Relaxed structures from a DFT study of a P vacancy near the interface of Al2O3 on In-terminated InP(001)

They can include metastable forms and reference structures, such as a clean host or a free molecule. Learned potentials proposed many of the starting structures, and made any amorphous part.

A periodic cell (Al58H2In56O98P47, net moment 1 μB), relaxed in r2SCAN:
261
Lattice="11.8136 0 0 0 11.8136 0 0.3338 0.4991 31.6408" pbc="T T T"
In 6.398 5.52 0.013
O 7.339 10.649 0.141
In 0.264 11.78 0.157
In 5.734 0.245 0.266
In 8.968 3.164 0.285
In 2.734 2.827 0.356
In 8.662 9.214 0.81
In 2.86 9.039 0.957
O 9.639 4.896 1.278
In 11.775 5.095 1.312
P 4.442 4.506 1.479
P 7.449 1.667 1.663
P 7.283 7.324 1.694
P 1.374 7.258 1.833
P 10.527 10.502 1.824
P 1.414 1.411 1.943
P 4.529 10.542 1.996
In 5.894 3.091 3.116
In 8.86 5.878 3.05
In 8.963 0.206 3.179
In 3.092 5.957 3.222
In 0.143 3.153 3.338
In 0.047 8.894 3.318
In 5.991 8.924 3.292
In 2.975 0.091 3.439
P 7.426 4.487 4.645
P 10.352 7.33 4.633
P 4.542 1.613 4.734
P 10.41 1.655 4.719
P 4.504 7.462 4.734
P 7.537 10.447 4.655
P 1.72 4.499 4.828
P 1.504 10.371 4.814
In 8.964 8.922 6.135
In 11.864 0.135 6.204
In 8.903 3.07 6.197
In 0.114 5.975 6.165
In 6.033 6.008 6.176
In 3.034 8.932 6.244
In 6.032 11.904 6.156
In 3.135 3.043 6.31
P 10.398 10.43 7.644
P 1.56 1.584 7.688
P 7.458 1.581 7.679
P 10.408 4.546 7.654
P 4.585 4.57 7.721
P 1.535 7.475 7.688
P 7.473 7.514 7.656
P 4.524 10.459 7.653
In 11.888 3.078 9.143
In 8.964 6.053 9.131
In 5.991 8.991 9.14
In 11.888 8.992 9.141
In 8.948 11.92 9.141
In 6.031 3.083 9.185
In 3.048 6.027 9.15
In 3.045 11.928 9.151
P 4.505 1.626 10.622
P 10.418 1.599 10.623
P 1.532 4.59 10.616
P 7.496 4.598 10.63
P 4.52 7.509 10.624
P 10.422 7.524 10.635
P 1.532 10.482 10.619
P 7.457 10.471 10.626
In 2.997 8.977 12.049
In 3.018 3.125 12.068
In 8.977 3.128 12.084
In 6.02 6.067 12.122
In 11.896 6.063 12.135
In 8.935 8.998 12.098
In 6.016 11.998 12.09
In 11.885 11.954 12.134
P 4.484 10.476 13.458
P 1.518 1.711 13.564
P 7.481 1.704 13.557
P 4.501 4.59 13.56
P 10.423 4.581 13.622
P 7.511 7.522 13.628
P 1.534 7.576 13.617
P 10.362 10.486 13.599
In 3.053 12.002 14.884
In 8.937 0.237 15.05
In 3.03 6.063 15.026
In 6.013 9.118 14.953
In 5.96 3.126 15.053
In 11.781 8.979 15.106
In 11.869 3.133 15.153
In 8.971 6.022 15.151
P 4.629 1.444 16.441
P 4.616 7.549 16.432
P 1.418 10.706 16.354
P 7.28 10.739 16.454
P 10.418 1.603 16.644
P 7.43 4.545 16.626
P 1.572 4.665 16.569
P 10.485 7.416 16.736
In 2.977 9.093 17.439
In 8.826 9.114 17.536
In 3.035 2.91 17.637
In 6.342 6.423 17.943
In 8.859 2.975 18.129
In 0.35 0.411 18.171
In 6.028 0.356 18.432
In 0.443 6.151 18.393
O 1.485 7.935 18.358
O 7.293 8.109 18.604
O 1.492 2.032 18.802
O 7.75 1.427 19.135
O 4.394 3.338 19.157
H 9.642 4.038 19.253
O 2.625 10.171 19.284
O 8.574 10.267 19.352
O 3.349 6.031 19.658
Al 1.262 9.006 19.716
O 4.28 0.707 19.762
O 5.574 10.249 19.802
O 0.674 4.636 19.909
Al 7.091 9.318 19.89
Al 4.554 4.851 19.98
O 6.041 5.839 19.967
O 11.366 9.37 19.952
O 11.502 11.811 20.106
Al 1.076 2.953 20.233
Al 10.053 10.688 20.3
Al 3.92 10.869 20.295
Al 4.321 2.265 20.729
O 11.7 7.002 20.65
Al 7.917 1.471 20.932
O 11.359 2.512 21.012
O 6.199 2.226 21.116
Al 3.042 6.859 21.116
O 2.224 8.378 21.088
O 2.538 2.981 21.245
O 9.475 0.501 21.324
Al 0.414 5.547 21.384
O 7.11 8.272 21.379
Al 6.142 6.757 21.516
Al 10.92 8.381 21.486
O 4.705 4.07 21.585
O 9.531 9.584 21.599
O 8.48 3.12 21.678
Al 11.317 0.83 21.758
O 3.119 10.715 21.974
Al 10.205 3.321 22.121
Al 6.637 3.734 22.093
O 2.077 5.712 22.137
O 4.487 6.986 22.135
O 7.255 12.026 22.14
O 4.215 1.241 22.341
O 10.891 4.947 22.397
O 1.159 0.966 22.547
O 6.882 5.496 22.54
Al 3.013 4.128 22.596
Al 8.415 8.618 22.649
Al 2.101 9.323 22.596
O 9.812 7.44 22.666
O 0.286 9.132 22.653
Al 5.899 1.158 22.773
Al 2.784 0.397 22.976
Al 8.886 11.606 23.008
O 10.77 11.543 23.218
O 10.888 2.409 23.478
O 6.45 2.761 23.56
Al 10.233 6.065 23.652
O 1.54 3.804 23.794
O 2.795 8.174 23.787
O 8.457 10.044 23.828
Al 0.941 2.118 23.946
O 4.067 4.838 23.866
Al 3.709 6.633 23.92
Al 11.711 10.293 23.948
O 7.535 7.755 24.035
O 8.743 1.181 24.197
Al 7.271 6.031 24.206
O 1.718 10.421 24.217
O 8.909 5.219 24.443
O 6.056 0.518 24.533
O 2.704 1.345 24.509
O 11.655 6.408 24.671
Al 7.232 1.826 24.803
Al 1.123 5.146 24.936
O 5.154 6.872 24.912
Al 10.217 1.755 25.116
Al 8.142 9.015 25.237
Al 2.316 9.071 25.24
O 11.99 1.536 25.427
Al 4.946 4.823 25.412
O 10.938 9.618 25.382
O 6.729 4.893 25.45
O 2.55 6.014 25.456
O 6.275 9.638 25.655
O 9.396 7.618 25.801
Al 8.448 4.187 25.925
Al 11.336 7.832 25.937
Al 3.591 1.591 26.011
O 10.143 3.411 26.041
Al 5.28 8.226 26.034
Al 5.934 11.348 25.973
O 4.518 3.165 26.125
O 7.723 2.561 26.285
O 3.658 8.908 26.343
O 1.202 8.4 26.4
O 9.69 0.542 26.515
O 0.956 4.396 26.545
O 4.463 11.994 26.691
O 8.555 9.812 26.829
Al 10.271 10.614 26.823
Al 0.669 1.142 27.028
O 4.434 5.508 27.108
Al 2.509 5.248 27.243
O 6.492 7.564 27.235
O 12.053 11.31 27.197
O 2.316 1.631 27.282
Al 9.347 6.67 27.278
O 6.816 12.113 27.328
Al 11.321 3.758 27.355
O 11.097 6.677 27.363
O 8.669 5.081 27.49
Al 8.34 1.224 27.589
Al 2.574 8.248 27.788
Al 4.755 3.792 27.87
Al 7.618 8.796 27.956
O 11.496 2.143 28.143
Al 5.526 6.402 28.313
O 1.883 6.608 28.267
O 10.819 9.521 28.264
O 3.03 3.943 28.416
Al 5.298 0.563 28.464
O 4.24 7.84 28.503
O 4.821 2.245 28.644
O 6.202 4.659 28.562
O 8.789 7.647 28.607
O 8.749 2.623 28.735
Al 0.368 10.524 28.741
O 1.956 9.668 28.835
Al 3.013 2.044 28.896
Al 7.91 4.184 28.9
Al 12.029 6.362 28.853
O 11.659 4.597 28.958
O 9.014 12.015 29.058
O 6.684 9.634 29.162
O 3.617 12.055 29.253
Al 10.366 1.367 29.41
Al 10.096 8.476 29.499
Al 5.301 8.617 29.71
O 11.662 11.848 29.853
O 6.346 12.12 29.879
O 6.004 7.013 29.985
Al 3.006 10.615 29.954
Al 7.814 10.988 30.011
O 11.314 7.38 30.051
O 1.872 2.303 30.236
Al 0.506 3.476 30.217
O 9.126 9.6 30.383
O 8.096 4.741 30.574
O 4.216 9.535 30.674
O 10.845 2.526 30.785
O 1.237 4.563 31.393
O 2.046 10.842 31.395
H 4.593 2.092 31.593

A periodic cell (Al58H2In56O98P47, charge -1), relaxed in r2SCAN:
261
Lattice="11.8136 0 0 0 11.8136 0 0.3338 0.4991 31.6408" pbc="T T T"
In 0.383 0.116 0.027
In 6.444 5.551 0.042
O 7.46 10.648 0.132
In 5.895 0.187 0.32
In 2.795 3.077 0.348
In 9.027 3.224 0.309
In 8.803 9.229 0.804
In 2.845 9.066 0.977
O 9.643 5.035 1.242
In 11.784 5.122 1.262
P 4.505 4.636 1.588
P 7.461 1.739 1.671
P 7.328 7.401 1.683
P 1.377 7.267 1.84
P 10.625 10.613 1.767
P 1.523 1.52 1.874
P 4.521 10.595 1.971
In 9.014 0.253 3.149
In 8.886 5.947 3.051
In 5.913 3.145 3.155
In 0.174 3.182 3.281
In 3.116 6.05 3.274
In 0.07 8.969 3.284
In 6.016 8.99 3.267
In 3.002 0.185 3.419
P 10.384 7.404 4.625
P 7.568 10.504 4.635
P 10.451 1.703 4.702
P 7.467 4.545 4.653
P 4.564 1.664 4.759
P 1.722 4.542 4.811
P 4.542 7.552 4.755
P 1.54 10.439 4.788
In 8.98 8.973 6.126
In 6.065 0.134 6.152
In 0.077 0.182 6.194
In 8.946 3.117 6.185
In 0.133 6.028 6.151
In 6.054 6.058 6.175
In 3.056 9.01 6.245
In 3.134 3.095 6.309
P 10.418 10.477 7.636
P 1.578 1.624 7.695
P 7.491 1.629 7.67
P 4.598 4.617 7.714
P 10.435 4.598 7.651
P 1.558 7.528 7.675
P 7.495 7.562 7.657
P 4.553 10.517 7.661
In 8.967 0.147 9.136
In 11.903 3.12 9.141
In 3.062 6.073 9.143
In 8.982 6.094 9.129
In 6.007 9.031 9.14
In 11.901 9.03 9.132
In 3.066 0.161 9.157
In 6.046 3.122 9.171
P 10.432 1.639 10.62
P 4.528 1.667 10.625
P 1.549 4.63 10.613
P 7.511 4.633 10.622
P 4.534 7.548 10.622
P 10.439 7.562 10.635
P 1.548 10.517 10.614
P 7.475 10.509 10.624
In 3.004 9.007 12.048
In 6.03 0.214 12.091
In 3.03 3.159 12.067
In 8.984 3.159 12.082
In 6.029 6.096 12.114
In 11.906 6.093 12.134
In 8.946 9.03 12.098
In 11.893 11.984 12.127
P 4.495 10.503 13.455
P 1.527 1.736 13.558
P 7.492 1.731 13.562
P 4.512 4.62 13.559
P 10.432 4.607 13.62
P 7.519 7.548 13.624
P 1.543 7.603 13.62
P 10.373 10.517 13.6
In 3.055 12.02 14.882
In 3.033 6.082 15.028
In 6.017 9.136 14.953
In 8.94 0.256 15.056
In 5.961 3.146 15.052
In 11.779 8.998 15.108
In 11.873 3.15 15.15
In 8.976 6.044 15.15
P 4.631 1.461 16.438
P 4.617 7.566 16.436
P 1.423 10.719 16.357
P 7.281 10.755 16.46
P 10.423 1.62 16.649
P 7.436 4.557 16.626
P 1.575 4.679 16.57
P 10.486 7.433 16.741
In 2.968 9.097 17.449
In 8.824 9.129 17.54
In 3.028 2.915 17.631
In 6.339 6.428 17.943
In 8.861 2.987 18.135
In 0.341 0.408 18.18
In 6.024 0.365 18.433
In 0.421 6.146 18.395
O 1.483 7.927 18.369
O 7.294 8.109 18.607
O 1.49 2.03 18.8
O 7.758 1.433 19.138
O 4.388 3.324 19.159
H 9.64 4.057 19.259
O 2.608 10.168 19.299
O 8.566 10.264 19.368
O 3.348 6.016 19.663
Al 1.254 8.996 19.727
O 4.272 0.692 19.769
O 5.558 10.221 19.822
O 0.673 4.629 19.919
Al 7.082 9.311 19.897
Al 4.555 4.837 19.979
O 6.039 5.829 19.968
O 11.357 9.356 19.965
O 11.502 11.798 20.12
Al 1.071 2.945 20.233
Al 10.05 10.678 20.31
Al 3.914 10.854 20.305
Al 4.312 2.251 20.729
O 11.691 6.991 20.669
Al 7.914 1.457 20.933
O 11.355 2.5 21.008
O 6.192 2.206 21.116
Al 3.036 6.844 21.119
O 2.219 8.364 21.096
O 2.532 2.964 21.247
O 9.473 0.489 21.333
Al 0.405 5.533 21.394
O 7.106 8.255 21.383
Al 6.136 6.742 21.519
Al 10.911 8.369 21.498
O 4.701 4.053 21.584
O 9.524 9.577 21.615
O 8.473 3.106 21.682
Al 11.311 0.823 21.775
O 3.117 10.696 21.989
Al 10.2 3.303 22.121
Al 6.627 3.714 22.096
O 2.072 5.698 22.144
O 4.481 6.97 22.139
O 7.248 12.001 22.131
O 4.207 1.227 22.345
O 10.88 4.93 22.406
O 6.868 5.477 22.543
O 1.158 0.946 22.555
Al 3.004 4.109 22.596
Al 2.096 9.305 22.607
O 9.8 7.425 22.673
Al 8.404 8.601 22.656
O 0.282 9.114 22.662
Al 5.892 1.132 22.768
Al 2.783 0.381 22.986
Al 8.879 11.579 23.005
O 10.764 11.521 23.229
O 10.887 2.372 23.464
O 6.438 2.735 23.559
Al 10.213 6.047 23.66
O 1.53 3.782 23.791
O 2.791 8.152 23.795
O 8.441 10.024 23.837
O 4.06 4.816 23.863
Al 3.7 6.608 23.92
Al 0.942 2.094 23.956
O 7.519 7.733 24.037
Al 11.705 10.271 23.959
O 8.734 1.164 24.177
Al 7.242 6.011 24.214
O 1.71 10.394 24.232
O 8.885 5.202 24.446
O 6.054 0.483 24.529
O 2.696 1.323 24.521
O 11.641 6.386 24.673
Al 7.224 1.795 24.794
Al 1.109 5.122 24.935
O 5.148 6.843 24.913
Al 10.207 1.72 25.106
Al 8.125 8.99 25.242
Al 2.307 9.043 25.251
O 11.981 1.514 25.431
Al 4.922 4.792 25.419
O 10.922 9.587 25.381
O 6.707 4.862 25.452
O 2.54 5.982 25.456
O 6.26 9.607 25.656
O 9.38 7.589 25.8
Al 8.422 4.154 25.923
Al 11.321 7.81 25.944
Al 3.574 1.558 26.038
O 10.117 3.383 26.012
Al 5.27 8.194 26.04
Al 5.917 11.318 25.973
O 4.484 3.147 26.123
O 7.701 2.526 26.278
O 1.19 8.369 26.404
O 3.648 8.866 26.355
O 9.66 0.503 26.489
O 0.938 4.362 26.538
O 4.441 11.944 26.682
O 8.538 9.777 26.837
Al 10.254 10.587 26.822
Al 0.657 1.113 27.037
O 4.412 5.479 27.118
Al 2.492 5.204 27.248
O 6.473 7.534 27.245
O 12.035 11.278 27.186
O 2.303 1.593 27.304
Al 11.291 3.718 27.332
Al 9.332 6.63 27.271
O 6.797 12.071 27.338
O 11.081 6.646 27.358
O 8.65 5.044 27.489
Al 8.32 1.196 27.581
Al 2.564 8.211 27.797
Al 4.733 3.76 27.878
Al 7.607 8.757 27.966
O 11.428 2.101 28.102
O 10.818 9.469 28.242
Al 5.507 6.37 28.331
O 1.869 6.57 28.263
O 3.007 3.906 28.435
Al 5.298 0.521 28.484
O 4.225 7.805 28.525
O 4.811 2.192 28.585
O 6.18 4.631 28.57
O 8.778 7.605 28.604
O 8.697 2.588 28.734
Al 0.354 10.488 28.733
Al 12.016 6.317 28.844
O 1.95 9.638 28.832
Al 2.997 2.015 28.944
Al 7.888 4.157 28.917
O 11.622 4.56 28.931
O 9.006 11.973 29.026
O 6.681 9.603 29.175
O 3.63 12.023 29.275
Al 10.355 1.32 29.405
Al 10.097 8.429 29.484
Al 5.293 8.586 29.727
O 11.618 11.79 29.835
O 6.353 12.09 29.911
O 6.002 6.987 29.996
O 11.313 7.336 30.047
Al 3.005 10.579 29.954
Al 7.84 10.946 30.002
O 1.679 2.145 30.132
Al 0.476 3.441 30.183
O 9.136 9.553 30.369
O 8.096 4.743 30.581
O 4.209 9.505 30.687
O 10.825 2.497 30.763
H 4.255 2.819 30.878
O 1.249 4.567 31.309
O 2.04 10.843 31.379

A periodic cell (Al58H2In56O98P47, charge -1), relaxed in r2SCAN:
261
Lattice="11.8136 0 0 0 11.8136 0 0.3338 0.4991 31.6408" pbc="T T T"
In 0.328 0.101 0.049
In 6.614 5.48 0.022
O 7.469 10.636 0.13
In 9.179 3.151 0.2
In 5.914 0.159 0.337
In 2.759 3.283 0.349
In 11.034 5.349 0.494
P 8.741 6.615 0.989
In 8.601 9.126 0.976
In 2.869 9.136 1.064
P 7.451 1.795 1.635
P 4.574 4.797 1.57
P 1.308 7.328 1.739
P 1.421 1.731 1.849
P 10.513 10.634 1.762
P 4.515 10.718 2.047
O 10.913 4.857 2.613
In 6.348 9.049 3.018
In 5.965 3.259 3.119
In 8.961 0.313 3.167
In 3.108 6.24 3.208
In 0.08 9.057 3.228
In 2.956 0.382 3.368
In 0.147 3.267 3.427
In 9.24 5.93 3.355
P 4.63 7.754 4.62
P 4.553 1.829 4.742
P 7.477 4.662 4.694
P 1.541 10.573 4.75
P 7.505 10.686 4.728
P 10.388 1.772 4.755
P 1.718 4.737 4.792
P 10.425 7.669 4.797
In 6.018 6.232 6.115
In 3.116 9.138 6.144
In 0.069 0.266 6.184
In 6.034 0.314 6.176
In 8.921 3.221 6.234
In 0.164 6.206 6.197
In 8.936 9.202 6.191
In 3.12 3.259 6.27
P 1.575 1.753 7.671
P 7.465 1.77 7.744
P 10.449 4.721 7.663
P 4.595 4.763 7.7
P 1.621 7.697 7.687
P 7.479 7.681 7.665
P 4.539 10.64 7.667
P 10.431 10.624 7.711
In 3.045 0.277 9.137
In 11.907 3.228 9.133
In 3.07 6.198 9.139
In 8.971 6.209 9.116
In 0.105 9.142 9.14
In 5.993 9.146 9.13
In 8.957 0.281 9.169
In 6.018 3.275 9.185
P 4.512 1.776 10.63
P 1.557 4.736 10.617
P 7.506 4.757 10.649
P 4.54 7.654 10.647
P 10.444 7.661 10.64
P 1.548 10.634 10.642
P 7.471 10.606 10.641
P 10.443 1.756 10.652
In 2.999 9.103 12.049
In 6.012 0.309 12.078
In 11.887 0.268 12.145
In 3.016 3.252 12.07
In 8.973 3.262 12.085
In 6.024 6.203 12.136
In 11.898 6.179 12.125
In 8.941 9.116 12.094
P 4.494 10.586 13.467
P 1.528 1.824 13.588
P 7.489 1.81 13.56
P 4.508 4.701 13.574
P 10.432 4.693 13.635
P 1.541 7.68 13.622
P 10.369 10.591 13.617
P 7.528 7.636 13.653
In 3.049 0.276 14.888
In 5.959 3.213 15.048
In 3.018 6.152 15.031
In 6.002 9.207 14.956
In 8.927 0.331 15.054
In 11.78 9.061 15.106
In 11.857 3.224 15.16
In 8.971 6.11 15.162
P 4.643 1.511 16.435
P 4.615 7.622 16.438
P 1.425 10.771 16.365
P 7.289 10.8 16.468
P 7.439 4.604 16.632
P 1.571 4.737 16.584
P 10.415 1.68 16.654
P 10.499 7.484 16.745
In 2.964 9.141 17.449
In 8.811 9.142 17.54
In 3.022 2.951 17.625
In 6.317 6.452 17.947
In 0.317 0.441 18.171
In 8.844 3.016 18.153
In 6.024 0.378 18.426
In 0.457 6.183 18.441
O 1.486 7.969 18.373
O 7.292 8.121 18.607
O 1.494 2.041 18.778
O 7.766 1.421 19.121
O 4.391 3.327 19.147
H 9.593 4.082 19.295
O 2.635 10.173 19.315
O 8.583 10.256 19.369
O 4.283 0.685 19.739
O 3.319 5.998 19.667
Al 1.277 9.023 19.747
O 5.583 10.238 19.819
O 0.662 4.61 19.904
Al 7.098 9.309 19.916
Al 4.542 4.832 19.984
O 6.015 5.838 19.958
O 11.376 9.345 19.994
O 11.504 11.791 20.099
Al 1.07 2.928 20.225
Al 10.063 10.66 20.322
Al 3.939 10.853 20.321
O 11.671 6.949 20.636
Al 4.322 2.242 20.715
Al 7.923 1.42 20.924
O 11.353 2.478 20.987
O 6.2 2.172 21.089
Al 3.024 6.821 21.134
O 2.213 8.344 21.107
O 2.534 2.942 21.232
O 9.482 0.451 21.327
Al 0.391 5.5 21.392
O 7.099 8.233 21.385
Al 6.129 6.718 21.529
Al 10.912 8.336 21.5
O 4.704 4.02 21.573
O 9.513 9.543 21.613
O 8.477 3.064 21.672
Al 11.309 0.807 21.793
O 3.13 10.658 22.002
Al 10.2 3.265 22.117
Al 6.628 3.67 22.088
O 2.054 5.665 22.141
O 4.473 6.929 22.141
O 7.248 11.942 22.089
O 4.216 1.186 22.306
O 10.877 4.89 22.407
O 1.171 0.904 22.531
O 6.867 5.434 22.525
Al 2.991 4.073 22.597
Al 2.096 9.269 22.638
Al 5.897 1.072 22.745
O 9.802 7.381 22.659
Al 8.403 8.553 22.664
O 0.28 9.053 22.674
Al 8.882 11.505 22.988
Al 2.797 12.169 22.967
O 10.77 11.451 23.214
O 10.895 2.284 23.423
O 6.436 2.67 23.533
Al 10.202 6.008 23.666
O 1.514 3.733 23.774
O 2.795 8.106 23.81
O 8.437 9.965 23.847
Al 0.952 2.036 23.947
O 4.054 4.765 23.859
Al 3.688 6.556 23.943
O 7.524 7.67 24.029
Al 11.694 10.204 23.98
O 8.735 1.1 24.134
Al 7.243 5.948 24.207
O 1.698 10.326 24.257
O 8.883 5.13 24.422
O 6.062 0.409 24.494
O 2.705 1.288 24.498
O 11.629 6.336 24.674
Al 7.227 1.723 24.763
Al 1.086 5.066 24.928
O 5.152 6.785 24.908
Al 10.202 1.622 25.086
Al 8.114 8.921 25.258
Al 2.303 8.974 25.284
O 11.982 1.403 25.392
Al 4.926 4.736 25.418
O 6.705 4.795 25.43
O 2.519 5.928 25.435
O 10.897 9.503 25.386
O 6.256 9.54 25.637
O 9.363 7.507 25.811
Al 8.426 4.076 25.905
Al 3.58 1.5 26.028
O 10.123 3.291 25.976
Al 11.31 7.744 25.968
Al 5.278 8.127 26.046
Al 5.915 11.255 25.956
O 4.481 3.09 26.107
O 7.702 2.452 26.232
O 1.181 8.305 26.431
O 3.649 8.768 26.385
O 9.647 12.215 26.445
O 0.923 4.287 26.518
O 4.435 11.879 26.64
Al 10.229 10.492 26.845
O 8.526 9.685 26.865
Al 0.67 0.981 26.994
O 4.392 5.433 27.101
Al 2.489 5.13 27.224
O 12.026 11.149 27.163
O 2.297 1.506 27.28
Al 11.292 3.583 27.312
Al 9.315 6.552 27.289
O 6.461 7.477 27.264
O 6.791 12.002 27.324
O 11.068 6.562 27.363
O 8.631 4.966 27.464
Al 8.325 1.117 27.566
Al 2.582 8.121 27.836
Al 4.714 3.701 27.867
O 11.42 1.951 28.036
Al 7.601 8.679 28.02
O 1.859 6.48 28.255
O 10.829 9.323 28.268
O 2.988 3.832 28.394
Al 5.495 6.314 28.362
Al 5.315 0.464 28.497
O 6.145 4.58 28.54
O 4.797 2.131 28.573
O 8.775 7.514 28.64
O 4.216 7.715 28.591
O 8.624 2.504 28.671
Al 0.387 10.337 28.7
Al 12.013 6.178 28.81
Al 2.984 1.945 28.929
Al 7.837 4.051 28.877
O 11.6 4.426 28.904
O 1.982 9.541 28.871
O 9.05 11.863 28.975
O 6.658 9.55 29.196
O 3.642 11.949 29.25
Al 10.474 1.086 29.365
Al 10.067 8.348 29.561
Al 5.285 8.524 29.785
O 11.704 11.617 29.804
O 6.387 12.066 29.912
O 6.039 6.937 30.028
Al 3.007 10.54 30.001
Al 7.868 10.885 30.016
O 1.698 2.107 30.132
O 11.295 7.157 30.074
Al 0.456 3.357 30.217
O 9.107 9.504 30.404
O 8.021 4.561 30.533
O 10.904 2.216 30.701
O 4.212 9.467 30.739
H 4.216 2.986 30.897
O 1.158 4.617 31.275
O 2.08 10.901 31.427
